Calculated properties

compound & system & functional & remark & stable charge with the Fermi level at the VBM of orthorhombic Hf0.5Zr0.5O2 [e] & stable charge with the Fermi level at the CBM of orthorhombic Hf0.5Zr0.5O2 [e] \\
\hline
interstitial H near the interface of orthorhombic Hf0.5Zr0.5O2(100) on amorphous Al2O3 & 5.4 Å into the amorphous Al2O3 from interface 2, bonded to 1 O at charge +1, bonded to 2 Al at charge -1 & HSE06 hybrid DFT & one site in one model; shallow levels aren't counted; its depth differs with its charge & 1 & -1 \\